We ran DFT-PBE on the (100) surface of PtPdSi2 (Pmn21) (7.2 Å film) and found that its density of states within about 0.2 eV of the Fermi level is 0.406 states/eV per atom.
When a Mg dopant on a Zn site (MgZn) in MnZnS2 (Cm, no. 8) (1/8 substitution) is calculated with DFT-PBE, the lattice constant a is 6.652 Å, the lattice constant b is 3.894 Å, the lattice constant c is 6.785 Å, the mean distance from the doped site to its 4 nearest neighbours is 2.449 Å and the change in volume per atom is 0.899 %.
We ran PET-OMat-S (machine-learned potential) on ScNi6C2S2 (Pm, no. 6) and found that its volume is 13.4 Å³/atom.
We ran DFT-PBE on the (001) surface plane of Pd (t_film = 9.7 Å) (remark: doubtful: it includes the strain energy of another functional's geometry) and found that its surface energy is 1.52 J/m2. When Pd (fcc, Fm-3m) is measured, the mean surface energy is 2.1 J/m².